First-principles data

FeSi2 in P4/mmm, +1% uniaxial strain along [001] / HSEsol (remark: without LO-TO splitting) / highest zone-center phonon frequency: 571 cm⁻¹
Nb2Pd in I4/mcm / HSE06 / volume: 17.2 Å³ per atom
Al1 B1 Ga3 N5 in R3m, no. 160 / PET-MAD-S 1.6 (machine-learned potential) / formation energy: -0.77 eV per atom
Ba2GaSbO6 in Fm-3m / TPSS / volume: 13.2 Å³ per atom